Calculated properties

A-type lanthanum oxide, point defect Sn_La, charge -1 | DFT (r2SCAN) (remark: such values missed their lab check, which had only other elements) | initial-state contribution to the La 3d XPS binding-energy shift from the pristine crystal, averaged over 3 atoms 3.7 Å from the defect centre -0.12 eV | initial-state contribution to the La 3d XPS binding-energy shift from the pristine crystal, averaged over 2 atoms 3.8 Å from the defect centre 0.13 eV | average initial-state La 3d core-level shift (CLS, binding-energy scale) from pristine bulk for 2 atoms in the shell 3.9 Å from the defect center, lower in value of the shell's 2 environments -0.13 eV | initial-state ΔEB(La 3d) w.r.t. perfect crystal (one atom at r = 3.9 Å from defect center, higher-valued of 2 site types at this r) 0.12 eV